Computed values

formula; space group; case; method; remark; result
the gas-phase protolysis GeH4 + H2O2 → GeH3OOH + H2; -; -; PBE0-D3(BJ)//ωB97X-D3(BJ); -; reaction enthalpy at 298 K -5.6 kJ/mol
AlCo; Pm3̄m; C atoms randomly occupying interstitial sites, defect-to-lattice-site ratio 2.8:100, initial spin moments aligned parallel, no thermal displacements, directional average, majority and minority spin channels as parallel resistors; r2SCAN + Kubo-Greenwood on PBEsol geometries; "not checked against measurements; over 15% unsure, as the sampled cells differ; spin mixing could raise it; some moments ended antiparallel, which may not be the lowest order; this functional tends to overestimate metals' moments"; "residual resistivity 74.5 μΩ cm; residual resistivity per defect concentration 26 μΩ cm per % of sites"
otherwise H-passivated Si(001)-(2×1) surface; -; band of the bend of GeH bonded to three Si (2 modes per cell) at the reacting site before the step Br* + H* → HBr(g) (at neighbouring atoms of two dimers in one row (Ge-Br and Ge-H)), A_cell = 2.4 nm²; rev-vdW-DF2; -; harmonic wavenumber (intensity-weighted mean) 535 cm-1
clean monoclinic HfO₂(001) slab; -; "surface O atom (bonded to 2 Hf, and to Si of the adsorbate; 0.1 Å below the adsorbate-free surface's top heavy atom; one of 2 alike) beside reacted trisilylamine (split into H8NSi3 (on Hf and O) and H (on Hf)), coverage = 0.95/nm2"; HSE06 ΔSCF on r2SCAN+rVV10 geometries; "its lab check passed, but had no case like this; the surface is metastable, as it has a lower form; other products may be lower"; "core-level O 1s binding energy (from the vacuum level of the adsorbate-free surface, calibrated to one measured line) 536.56 eV; core-level O 1s binding-energy shift (relative to the substrate's own line) 0.52 eV"
C₂H₅* → CH₃* + CH₂* on Rh(100); -; -; harmonic transition-state theory on rev-vdW-DF2; this method missed its lab check on barriers; "log10 of the forward rate constant in s⁻¹ (200 °C) 2.9; log10 of the forward rate constant in s⁻¹ (300 °C) 4.7; log10 of the forward rate constant in s⁻¹ (400 °C) 6.0; log10 of the backward rate constant in s⁻¹ (300 °C, per site at unit coverages) 3.2"
bare C54-TiSi2(001); -; Cl atom (bonded to Ta) of intact adsorbed TaCl5, coverage 0.64 per nm²; RPBE ΔSCF on r2SCAN+rVV10 geometries; "not checked against measurements; the thin slab distorts; the surface is metastable, as it has a lower form; at best metastable, as a reacted form is lower; a charge-transfer final state, so the main line may lie higher"; core-level Cl 2p3/2 binding-energy shift (relative to Cl bonded to Ta in gaseous TaCl5, a mean over 5 such atoms, after adding the adsorbate-free surface's work function) -4.73 eV
the reaction AlH3(N(CH3)3)* → AlH3* + N(CH3)3* on Al/Sc-terminated Al3Sc(111) precovered with 6.9 Cl per nm²; -; 1.16 nm² cell; r2SCAN+rVV10//rev-vdW-DF2; "the same calculation in rev-vdW-DF2 missed its lab check on clean surfaces' barriers; only an estimate, as no saddle converged"; "energy of the transition state relative to the gas-phase reactant -0.59 eV; energy of the transition state less that on the clean surface, both relative to the gas 0.28 eV"
hydroxyl-covered (0001) face of alpha-Al₂O₃ bearing 15.3 bridged OH groups per square nanometre; -; "O atom (in C3H7AlO; bonded to C and Al) of the adsorbed product of the step O-H* + O-AlMe(OiPr)* → (O)2Al(OiPr)* + CH4 (earlier: AlMe2(OiPr) monomer binds at O-H and loses Me as CH4), coverage = 0.73/nm2"; HSE06 ΔSCF on r2SCAN+rVV10 geometries; "not checked against measurements; the product may have lower forms"; core-level O 1s binding-energy shift (relative to O bonded to C and Al in gaseous AlMe2(OiPr)) -2.01 eV
interstitial Ag near the interface of amorphous HfO2 on amorphous InGaZn4O7; -; 3.7 Å into the amorphous InGaZn4O7 from interface 2, bonded to 4 O at charge +5, bonded to 3 O + 3 Zn at charge +1; DFT-r2SCAN; "one site in one model; shallow levels aren't counted; includes a wider rearrangement of the stack; the defect moves or rebonds away from this site; its depth differs with its charge"; "stable charge with the Fermi level at the VBM of amorphous InGaZn4O7 4 e; stable charge with the Fermi level at the CBM of amorphous InGaZn4O7 1 e"
α-cristobalite SiO₂(101) with a single-silanol density of 4.9 nm⁻²; -; reaction O-H* + B(OMe)3 → O-B(OMe)2* + MeOH (first ligand exchange), lateral cell size 1.63 nm²; r2SCAN+rVV10; -; length of the new B-O bond in the product 1.36 Å
4H-SiC(0001), with one OH on each top Si atom; -; band of the O-H stretch of hydrogen-bonded OH bonded to Si (11 modes per cell) at the reacting site before the step O-H* + HfCl4 → O-HfCl3* + HCl, 1.0 nm² cell; r2SCAN+rVV10; "not checked against measurements; an idealized termination"; infrared intensity (per cell, field normal to the surface) 130 km/mol
1.3×10²¹ cm⁻³ Mn-doped SiC (polytype 4H, P63mc, Si-site dopant fraction 2.78%); -; ordered neutral k-site dopants, 4 C neighbors, undoped-host lattice (r2SCAN), site sym. 3m, w/o SOC; HSE06 on r2SCAN geometries; "not checked against measurements; another form is close in energy, and other methods may prefer it"; calculated change in the band gap on doping (between the host-like band edges) 0.145 eV
amorphous Si3N4 with 4.3 NH2 and 4.3 NH per nm²; -; "etch step (*N)2SiF2 + HF(g) + H2O(g) → (*N)SiF3 + *NH + H2O(g) (HF breaking the Si-N back bond, with H2O as the proton's relay; once the site has reacted with 1 HF), at the Si that starts bonded to F at 1.59, F at 1.61, N at 1.73 and N at 1.75 Å, whose 1.73 Å bond breaks, 1.16 nm² cell"; transition-state theory on rev-vdW-DF2//r2SCAN+rVV10; "r2SCAN+rVV10 missed its lab check on barriers; a proton is already shared or passed in the adsorbed state; its edge-sharing tetrahedra may be unusually reactive; one patch of a glass that a learned potential made; one site of one small amorphous model; the surface is metastable, as it has a lower form"; "log10 of the rate constant of crossing the barrier in s⁻¹ (from the adsorbed state, 25 °C) -11.7; log10 of the rate constant of crossing the barrier in s⁻¹ (from the adsorbed state, 250 °C) -1.6; log10 of the rate constant of crossing the barrier in s⁻¹ (from the adsorbed state, 600 °C) 3.7"
amorphous oxide of Ga and Zn in the atomic ratio 5:1; -; "O atom (bonded to 3 Ga; 3.87 Å from the defect) at interstitial H (charge +1; as a hydroxyl; nearest metals Ga at 2.3 Å, Ga at 2.4 Å, Ga at 2.6 Å, Zn at 2.6 Å and Ga at 3.1 Å)"; DFT-r2SCAN; "such values missed their lab check; a learned potential made the glass"; "quadrupole coupling C_Q of ¹⁷O 5.33 MHz; field-gradient asymmetry η 0.28"
gas-phase silylation Ni(CH2CHCH2)Cp + Si2Cl6 → Ni(SiCl3)Cp + SiCl3CH2CHCH2; -; -; ωB97X-D3(BJ); -; "activation entropy at 298 K and 1 bar (from separated reactants, triplet path) -169.4 J/(mol K); zero-point contribution to the activation enthalpy (from separated reactants, triplet path) 0.5 kJ/mol"
La-doped polar orthorhombic HfO₂ (Pca2₁) with La on 12.5% of cation sites, compensating vacancies on 3.12% of O sites, and the dopants filling adjacent cation planes normal to b in turn; -; Hf₂₈La₄O₆₂ cell at zero stress, coherent polarization reversal in which polar layers become spacers and vice versa; DFT-PBEsol; "the same calculation in r2SCAN+rVV10 missed its lab check; real films switch at far lower fields"; "intrinsic coercive field from the path's steepest slope (forward) 10.6 MV/cm; intrinsic coercive field from the path's steepest slope (backward) 8.0 MV/cm"